Calculated properties

compound  space group  functional  result
rhombohedral GaSrPO  R3m, no. 160  hybrid DFT (HSE06)  computed least direct gap 2.74 eV; computed band gap with spin-orbit coupling 2.59 eV
sanbornite (barium disilicate)  -  hybrid DFT (HSE06)  computed least direct gap 6.77 eV
monoclinic Be6Mg2Te3Se5  Pm, no. 6  hybrid DFT (HSE06)  computed least direct gap 3.48 eV
La2ThO5  R-3m  hybrid DFT (HSE06)  computed least direct gap 5.69 eV
hexagonal TaKO2  P6_3/mmc, no. 194  HSEsol  computed least direct gap 1.98 eV; computed band gap with spin-orbit coupling 1.98 eV; density 8.60 g/cm³; energy above competing phases 110 meV/atom
monoclinic Mn4Sr3Tl2O12  C2/m, no. 12  hybrid DFT (HSE06)  computed least direct gap 2.80 eV
triclinic Sn2RaO5  P-1, no. 2  hybrid DFT (HSE06)  computed least direct gap 4.06 eV; computed band gap with spin-orbit coupling 3.94 eV; density 6.67 g/cm³; energy above competing phases 1 meV/atom
triclinic W8O25  P1, no. 1  hybrid DFT (HSE06)  computed least direct gap 2.52 eV
monoclinic Be2Zn2HgS5  P2_1, no. 4  hybrid DFT (HSE06)  computed least direct gap 3.36 eV
monoclinic HgMoO4 (mercury(II) molybdate)  C2/c, no. 15  hybrid DFT (HSE06)  computed least direct gap 3.84 eV
rhombohedral CuSbF6 (copper(I) hexafluoroantimonate)  R-3, no. 148  hybrid DFT (HSE06)  computed least direct gap 0.74 eV
monoclinic KGe3P3  C2/m, no. 12  hybrid DFT (HSE06)  computed least direct gap 1.66 eV